Simulation summary

rhombohedral Ac4Ir2Se in R-3m by r2SCAN+rVV10 -> minimum actinium–iridium bond distance d_min 2.93 Å, minimum actinium–selenium bond distance d_min 3.27 Å
rhombohedral Fe6Pd12Au in R-3 by r²SCAN -> minimum iron–palladium bond distance d_min 2.62 Å, minimum palladium–gold bond distance d_min 2.80 Å
monoclinic PdZn in C2/m by r²SCAN -> minimum palladium–zinc bond distance d_min 2.61 Å
tetragonal Pt5SiSb in P4/mmm by r²SCAN -> minimum platinum–silicon bond distance d_min 2.45 Å, minimum platinum–antimony bond distance d_min 2.80 Å
tetragonal Sc2TaRu5B2 in P4/mbm by r²SCAN -> minimum ruthenium–boron bond distance d_min 2.21 Å, minimum tantalum–ruthenium bond distance d_min 2.64 Å, minimum scandium–boron bond distance d_min 2.73 Å
C24H16CoN10Se2 in P-1 by r2SCAN+rVV10 -> minimum carbon–hydrogen bond distance d_min 1.08 Å, minimum carbon–nitrogen bond distance d_min 1.18 Å, nearest-neighbour N–N distance 1.31 Å, minimum carbon–selenium bond distance d_min 1.77 Å, minimum cobalt–nitrogen bond distance d_min 2.06 Å
monoclinic Tl3CeF6 in P2_1/c by r2SCAN+U -> minimum cerium–fluorine bond distance d_min 2.30 Å, minimum thallium–fluorine bond distance d_min 2.63 Å
monoclinic Rb2PaCl7 in C2/c by r2SCAN+rVV10 -> minimum protactinium–chlorine bond distance d_min 2.59 Å, minimum rubidium–chlorine bond distance d_min 3.26 Å
tetragonal CaZr2Zn3 in P4/mmm by r²SCAN -> minimum zirconium–zinc bond distance d_min 2.83 Å, minimum calcium–zinc bond distance d_min 3.15 Å
orthorhombic Fe6BC in Pmc2_1 by r²SCAN -> minimum iron–carbon bond distance d_min 2.02 Å, minimum iron–boron bond distance d_min 2.06 Å
orthorhombic ScAgZn14 in Amm2 by r²SCAN -> nearest-neighbour Zn–Zn distance 2.53 Å, minimum silver–zinc bond distance d_min 2.70 Å, minimum scandium–zinc bond distance d_min 2.75 Å
cubic ZrRhCuSn in F-43m by r²SCAN -> minimum rhodium–tin bond distance d_min 2.79 Å, minimum zirconium–copper bond distance d_min 2.79 Å, minimum zirconium–rhodium bond distance d_min 2.79 Å
triclinic (C6H10O4N2)Cl2 in P-1 by r2SCAN+rVV10 -> minimum hydrogen–oxygen bond distance d_min 0.98 Å, minimum hydrogen–nitrogen bond distance d_min 1.03 Å, minimum carbon–oxygen bond distance d_min 1.35 Å, nearest-neighbour C–C distance 1.39 Å, minimum hydrogen–chlorine bond distance d_min 2.09 Å
cubic perovskite CsCaCl3 in Pm-3m by r2SCAN+rVV10 -> minimum calcium–chlorine bond distance d_min 2.68 Å, minimum cesium–chlorine bond distance d_min 3.79 Å
tetragonal TaCuAu2 in P4mm by r²SCAN -> minimum copper–gold bond distance d_min 2.67 Å, minimum tantalum–copper bond distance d_min 2.72 Å, nearest-neighbour Au–Au distance 2.88 Å
trigonal Cs3PbMn2Cl9 in P-3m1 by r2SCAN+U+rVV10 -> minimum manganese–chlorine bond distance d_min 2.52 Å, minimum lead–chlorine bond distance d_min 2.82 Å, minimum cesium–chlorine bond distance d_min 3.68 Å
MgCl2·6H2O in C2/m by r2SCAN+rVV10 -> minimum oxygen–hydrogen bond distance d_min 0.97 Å, minimum magnesium–oxygen bond distance d_min 2.04 Å, minimum hydrogen–chlorine bond distance d_min 2.15 Å
Sr3InP3 in Cmce by r2SCAN+rVV10 -> minimum indium–phosphorus bond distance d_min 2.55 Å, minimum strontium–phosphorus bond distance d_min 3.05 Å
monoclinic C12H11CdN9O3 in C2 by r2SCAN+rVV10 -> minimum oxygen–hydrogen bond distance d_min 0.97 Å, minimum carbon–hydrogen bond distance d_min 1.08 Å, minimum carbon–nitrogen bond distance d_min 1.17 Å, minimum carbon–oxygen bond distance d_min 1.35 Å, nearest-neighbour C–C distance 1.39 Å, minimum cadmium–nitrogen bond distance d_min 2.26 Å
orthorhombic WAlSi in Fdd2 by r²SCAN -> minimum aluminum–silicon bond distance d_min 2.55 Å, minimum tungsten–silicon bond distance d_min 2.59 Å
rhombohedral BaPt2CuZn4 in R-3m by r²SCAN -> minimum copper–zinc bond distance d_min 2.42 Å, minimum platinum–zinc bond distance d_min 2.57 Å, minimum barium–zinc bond distance d_min 3.34 Å
monoclinic Ca8Rh2Ga in Cm by r²SCAN -> minimum calcium–rhodium bond distance d_min 2.93 Å, minimum calcium–gallium bond distance d_min 3.18 Å
Sc6SiTe2 in Pnma by r²SCAN -> minimum scandium–silicon bond distance d_min 2.74 Å, minimum scandium–tellurium bond distance d_min 2.87 Å
monoclinic LiZrCl4 in P2/m by r2SCAN+rVV10 -> minimum lithium–chlorine bond distance d_min 2.48 Å, minimum zirconium–chlorine bond distance d_min 2.49 Å